gaseous tBuCl, name: tert-butyl chloride by CCSD(T)//ωB97X-D3(BJ) (remark: not checked against measurements) => adiabatic electron affinity (AEA) with the anion as a loose complex of fragments 0.25 eV, VDE (fragmented anion, loosely held together) 3.28 eV
gaseous C7H8 (SMILES CCC1=CC=C[C]1) by ωB97M-V//ωB97X-D3(BJ) (remark: not checked against measurements) => adiabatic electron affinity 1.66 eV